Simulation summary

hydroxylated α-Al2O3(0001) slab bearing 15.3 bridging OH per square nanometer of surface, band of the symmetric Mo-F stretch of F bonded to Mo (one mode per cell) at the reacting site before the step O-H* + (O)2MoF4* → (O)3MoF3* + HF (earlier: MoF6 binds at O-H and loses F as HF, then the grafted group loses F as HF to another O-H), 1.4 nm² per periodic cell by PBEsol (remark: not checked against measurements; less sure, as it couples to atoms that were held) -> out-of-plane IR intensity per cell 40 km/mol
ZB GaAs, B-for-Ga substitution paired with an O-for-As substitution, charge 0, spin 1/2, about C3v symmetry, nucleus: Ga with 4 As at 2.46 Å, 7.62 Å from the atom with the most spin, mean of 3 alike by r2SCAN on HSE06 geometries (remark: this charge is never the stable one) -> local spin population from Voronoi analysis 0.005 electrons
initially adsorbate-free Cu(111) slab with O added at an areal density of 6.1 nm⁻², recoil ejection of CuO from the surface, CuO kicked as a unit along the outward surface normal, shared ligands included, bound by 9 Cu-Cu and 2 O-Cu bonds, Cu 1.13 Å below the topmost atom, 0.66 nm² supercell, T = 0 K, one 7.654 eV recoil trajectory by r2SCAN molecular dynamics -> normal component of the CuO kinetic energy after 13.5 fs 6.49 eV, normal component of the CuO kinetic energy after 26.33 fs 4.97 eV, normal component of the CuO kinetic energy after 42.09 fs 3.33 eV, normal component of the CuO kinetic energy after 61.57 fs 2.61 eV, normal component of the CuO kinetic energy after 80.65 fs 3.35 eV, normal component of the CuO kinetic energy after 98.5 fs 2.04 eV
an O vacancy with added NH near the interface of amorphous La2O3 on amorphous SiO2, 1.8 Å into the amorphous La2O3 from interface 1 by HISS (remark: one site in one model; a metastable level in HSE06; the same calculation in HSE06 missed its lab check) -> thermodynamic transition level ε(+1/0) relative to the valence band maximum of amorphous La2O3 1.74 eV
reaction Ru(EtCp)2* → Ru(cyclo[C(CHCH3)CHCHCHCH])(EtCp)* + H* on Al-terminated RuAl(100) precovered with 2.5 CH3 per nm², slab cell with a surface area of 1.61 nm² by harmonic transition-state theory on r2SCAN+rVV10//rev-vdW-DF2 (remark: the same calculation in rev-vdW-DF2 missed its lab check on clean surfaces' barriers; may be too fast, as any rise to the separated fragments isn't counted) -> base-10 logarithm of the forward reaction rate constant in s⁻¹ at 200 °C -0.3, base-10 logarithm of the forward reaction rate constant in s⁻¹ at 300 °C 1.9, base-10 logarithm of the forward reaction rate constant in s⁻¹ at 400 °C 3.5
amorphous oxide of Ga and Zn in the atomic ratio 1:1, Ga atom (neighbours O at 1.85, 1.88, 1.92 and 2.19 Å; H at 1.61 Å; nearest metal Ga at 2.86 Å; 1.61 Å from the defect) at an O vacancy holding two H (charge 0; as two H on metals; the missing O was bonded to 2 Ga and 1 Zn; nearest metals Ga at 1.8 Å, Ga at 1.9 Å, Zn at 2.4 Å, Zn at 2.6 Å and Ga at 3.4 Å) by LAK on r2SCAN geometries (remark: such values missed their lab check; a learned potential made the glass; includes a lasting rearrangement of the glass) -> ⁷¹Ga quadrupolar coupling constant C_Q -17.3 MHz, electric field gradient asymmetry parameter 0.39
OSG network (SiCOH) of composition Si32C16O48H32 whose bridging units are 25% CH2, reaction Si-C + H2S → Si-SH + H-C of one molecule with one Si-C bond, scission of a representative 1.84 Å bond, with 3 O and 1 C around the attacked silicon and 2 H and 2 Si around the leaving carbon, whose other bonds lie 110°, 110° and 110° from it by rev-vdW-DF2 on r2SCAN+rVV10 geometries (remark: not checked against measurements; the glass is a bond-switching model) -> pre-reaction complex (PRC) formation energy from the free gas molecule and the empty glass host -0.48 eV
freestanding Hf0.5Zr0.5O2 membrane with (101) faces and 6 cation layers, derived from the tetragonal P42/nmc polymorph, hkl in the 3.6 × 3.6 × 5.2 Å setting, alternating-plane Hf/Zr ordering, unpassivated, 1 Mg-substituted Hf sites and 1 O vacancy per 45 Å² cell, dopants in the first cation layer from the surface by r2SCAN on r2SCAN+rVV10 geometries (remark: not checked against measurements; the doped film is only metastable) -> solution energy of Mg taking up rock-salt MgO and giving off monoclinic HfO2 0.019 eV per Mg, dopant-induced shift in the vacuum-level step ΔE_vac (dopant side minus far side) -0.19 eV
2H-WS2 (P63/mmc), Hf on W's site, with the pure elements as reservoirs by HSE06 (remark: a hybrid suits this metal reservoir poorly; not checked against measurements) -> defect formation energy ΔHD,q (q = -2, EF = EV) 0.24 eV
1L GeSe (SnS-type) with a neutral 180° domain wall, at +2% strain along the armchair axis with the other axis held, started on a row with an upper metal, two walls per 10 cells by PBEsol (remark: not checked against measurements; the wall may be at a saddle, and functionals differ widely) -> DW energy EDW (negative if the striped state is preferred) 46.86 meV/Å, wall width (steepest-slope definition, between rows) 8.8 Å, ratio of the peak polar displacement between domain walls to that of the monodomain layer 0.95
aqueous conversion of [Al(C2H4NO2)(H2O)4]²⁺ (octahedral, singlet, ligand bound by 1 amine N and 1 carboxyl O) to [Al(C2H5NO2)(OH)(H2O)3]²⁺ (trigonal bipyramidal, singlet, ligand bound by 1 carboxyl O, protonated at amine N), balanced by liquid water; ligand, in any protonation state: glycinate by PBE0-D3(BJ)/SMD//B3LYP-D4 with no outer waters (remark: not checked against measurements) -> standard Gibbs free energy change at 25 °C 19.5 kJ mol⁻¹
amorphous phase of In-Ga-Zn-O with 1:3:6 cation stoichiometry, O atom (bonded to 1 In, 1 Ga and 2 Zn; 3.87 Å from the defect) at interstitial H (charge -1; as a hydroxyl; nearest metals Ga at 2.5 Å, Zn at 2.7 Å, Ga at 2.8 Å, Zn at 2.9 Å and In at 2.9 Å) by r2SCAN (remark: such values missed their lab check; a learned potential made the glass; metals trap two of the electrons, and in HSE06 such forms are almost never as stable as charge +1; includes a lasting rearrangement of the glass) -> oxygen-17 quadrupolar coupling C_Q -2.32 MHz, electric field gradient asymmetry parameter 0.81
monoclinic Ga2O3, Fe-for-Ga substitution paired with a Zr-for-Ga substitution, charge +1, spin 5/2, on the Ga site with 6 O at a mean 2.00 Å and the Ga site with 6 O at a mean 2.00 Å, about C1 symmetry, nucleus: O with 2 Ga at 1.84 Å and 1 Fe at 1.96 Å, 1.96 Å from the atom with the most spin by r2SCAN on HSE06 geometries -> ¹⁷O quadrupole coupling constant 5.70 MHz, local spin population from Voronoi analysis 0.129 electrons
amorphous In-Zn oxide (In:Zn = 1:3), O atom (bonded to 4 Zn; 2.83 Å from the defect) at an O vacancy holding two H (charge 0; as two H on metals; the missing O was bonded to 3 In and 1 Zn; nearest metals In at 1.7 Å, Zn at 2.3 Å, In at 2.4 Å, In at 2.7 Å and In at 3.6 Å) by r2SCAN (remark: not checked against measurements; a learned potential made the glass; with the core hole its sign may differ) -> initial-state O 1s core-level binding energy shift relative to the O average in the defect-free film -0.15 eV, initial-state ΔBE(O 1s) vs. the same atom without the defect 0.10 eV
substitutional Sc on a top-layer Si site of the Mo/Si-terminated tetragonal MoSi2(110) surface by RPBE on rescaled rev-vdW-DF2 geometries (remark: the same calculation in rev-vdW-DF2 missed its lab check on pure metals) -> ΔE_sub (Sc from Sc(s), Si to Si(s)) -0.32 eV, E_segr from a like site at 4.5 Å depth to this site (negative if exothermic) -1.57 eV
reaction Rh(Me-amd)(CO)2* → Rh(Me-amd)(CO)* + CO* on Rh(111) precovered with 5.7 NH per nm², 1.57 nm² cell, Me-amd: N,N'-dimethylacetamidinate by harmonic transition-state theory on RPBE//rev-vdW-DF2 (remark: may be too fast, as any rise to the separated fragments isn't counted) -> base-10 logarithm of the forward reaction rate constant in s⁻¹ at 200 °C 9.8, base-10 logarithm of the forward reaction rate constant in s⁻¹ at 300 °C 10.4, base-10 logarithm of the forward reaction rate constant in s⁻¹ at 400 °C 10.7, log10 of the probability of reaction per impinging gas molecule at 300 °C, provided the layer does not block it -7.3
hydroxylated bixbyite In2O3(111), with 3.4 bridging OH per nm², reaction O-H* + Ta(NMe2)5 → O-Ta(NMe2)4* + HNMe2 (first ligand exchange), 1.78 nm² cell by rev-vdW-DF2//r2SCAN+rVV10 (remark: not checked against measurements) -> binding energy before reaction (negative if bound) -1.14 eV, E(separated products) − E(separated reactants) -1.19 eV, energy of reaction from isolated reactants to isolated products, at the best site identified -1.59 eV
vapor-phase ligand metathesis of MoF6 with Ga(CH3)3 giving Mo(CH3)F5 and Ga(CH3)2F by ωB97X-D3(BJ) -> reacting Mo-F bond length in reactant 1 1.82 Å, Mayer bond order of the reacting Mo-F bond in the first reactant 0.97, Hirshfeld charge q_Mo in reactant 1 1.15 e, Ga–C interatomic distance for the bond undergoing reaction in the second reactant 1.97 Å, BO_Mayer(Ga–C) of the reacting bond in reactant 2 1.03, Hirshfeld charge on Ga in the second reactant 0.52 e
the reaction CH3OH* → CH3O* + H* on Al/Cu-terminated θ-CuAl2(101) by rev-vdW-DF2 (remark: this method missed its lab check) -> barrier height from the adsorbed reactant to the transition state 0.40 eV, transition-state level on the energy profile, with the gas-phase reactant as zero -0.34 eV
aqueous-phase rupture of the Ge–Si linkage in GeH(OH)2-SiH3, a cluster mimicking SiGe, by OH⁻ in the presence of N(CH3)4⁺, 3 extra explicit H2O, [preassociated etchant] = 1 M, associative mechanism by PBE0-D3(BJ)/SMD//B3LYP-D4 (remark: this method missed its lab check; ωB97M-V's barriers for Ge and SiGe are far above those from measured etch rates) -> effective activation Gibbs energy at 25 °C (maximum rise above the lowest preceding minimum, reactants included) 73.0 kJ mol⁻¹, log10 of the Eyring rate constant per bond (s⁻¹) at 25 °C and 1 M preassociated etchant 0.0
otherwise H-covered Si(110), band of the rock of GeH2 bonded to Ge and Si (mixed with the rock of GeH3 bonded to Ge; one mode per cell) at the reacting site after the step Ge2H6(g) → Ge2H5* + H* (at two bonded surface atoms (bare Si and bare Si)), 1.3 nm² cell by rev-vdW-DF2 (remark: not checked against measurements; the product may have lower forms; less sure, as it couples to atoms that were held) -> out-of-plane IR intensity per cell 0.0 km/mol
V_O+H near the 4H-SiC(11-20)/SiO2 interface, 0.6 Å from interface 1 on the amorphous SiO2 side by r2SCAN (remark: one site in one model; the passivant doesn't stay bonded at the defect; involves a charge that breaks a bond of the interface's own; not checked against measurements) -> binding energy of H relative to a free H atom (positive if bound), charge state 0 before and after binding 2.17 eV, binding energy with respect to free atomic hydrogen for a mid-gap Fermi level in 4H-SiC (positive means favourable) 2.17 eV, binding energy relative to an isolated H atom with the Fermi level at the conduction band minimum of 4H-SiC (positive = bound) 3.47 eV
Zn3MgSe4 (P-43m, #215), La-for-Mg substitution, alloy with ordered site occupancies by DD-RSH-CAM + a hydrogenic model with r2SCAN's band mass (remark: less sure for a partly filled d or f shell; this method missed its lab check) -> charge-state transition level (+1/0) referenced to the VBM 3.34 eV, charge-state transition level (+1/0) under the CBM 0.03 eV
zircon-type HfSiO4, B-for-Si substitution paired with an O monovacancy, charge +2, spin 1/2, about Cs symmetry, nucleus: O with 1 Si at 1.63 Å and 2 Hf at 2.09 to 2.40 Å, 2.57 Å from the atom with the most spin, mean of 2 alike by HSE06 -> isotropic ¹⁷O HFCC -12.2 MHz, ¹⁷O dipolar hyperfine coupling T (A∥ = a_iso + 2T) -11.2 MHz, ¹⁷O quadrupole coupling constant 3.15 MHz, asymmetry parameter η 0.72, local spin population from Voronoi analysis 0.061 electrons, site-projected net spin of s character (PAW sphere) 0.002 electrons
Si2N2O on Si(001), Si atom (bonded to 1 F at 1.61 Å and 3 Si at 2.36 to 2.44 Å; bonded to the added F; 1.1 Å into the Si from the interface) at a Si dangling bond (backed by three Si) with added F (charge 0; 0.3 Å into the Si from the interface) in a stack by HSE06 (remark: one small model of the interface) -> q_IAO(Si) in the ground state 0.60 e
zincblende ZnTe, Nb-for-Zn substitution by HSE06 -> photoluminescence linewidth at room temperature for recombination of a valence-band hole with the defect in charge state 0 0.29 eV
bilayer of HfSSe (Se-Hf-S from the bottom) on GaSe with its upper layer shifted 5/6 of the cell's long diagonal from AbbA AcB stacking, letters read from the bottom, capitals for anions, all layers strained to one lattice, AbbA BaC stacking at 1/3 by r2SCAN+rVV10 (remark: not checked against measurements) -> energy difference from the AbbA BaC stacking order 35.79 meV per unit cell, distance from the top atomic plane of the lower layer to the bottom atomic plane of the upper layer 3.571 Å, electrostatic potential of the top vacuum region relative to the bottom one -12.6 mV
reaction of BBrI2 with HI to form BI3 and HBr in the gas phase by ωB97X-D3(BJ) -> new H–Br bond length in the second product 1.42 Å, Mayer bond order of the second product's new hydrogen–bromine bond 0.99
Si dangling bond back-bonded to three O atoms near the interface of SiO2 on Si0.5Ge0.5(001) strained to Si, 3.6 Å into the amorphous SiO2 from interface 2, total charge 0, reaction: Si-Cl + H2O → Si-OH + HCl by HISS + transition-state theory with a kT/h prefactor (remark: one path at one site in one model; not checked against measurements) -> log10 of the reverse-reaction rate per second with zero-point vibrational energy correction, 125 °C -6.8, log10 of the reverse-reaction rate per second with zero-point vibrational energy correction, 400 °C 1.5
the aqueous cleavage of the Si-Si bond of SiF3-SiF3 (a cluster model of silicon) by HF2⁻, 3 further explicit waters, etchant at 1 mol/L, associative path by r2SCAN-D4/SMD//B3LYP-D4 (remark: this method missed its lab check) -> ΔG of the product complex vs. separated reactants (25 °C) -193.9 kJ mol⁻¹
SiC (P63mc, #186), wurtzite, uniaxial tension along [0001], all other stress components relaxed by RPBE -> true stress at 15% tensile strain 42.9 GPa, true stress at 16.2% tensile strain 42.3 GPa, true stress at 17.5% tensile strain 40.9 GPa
monoclinic HfO2, Si-for-Hf substitution paired with a Ti-for-Hf substitution, charge -1, C1 symmetry, local vibrational mode: the 2nd highest of 3, mainly a stretch of O-Si by PBEsol at r2SCAN's lattice (remark: its lab check passed, but had no case like this) -> harmonic vibrational frequency 844 cm⁻¹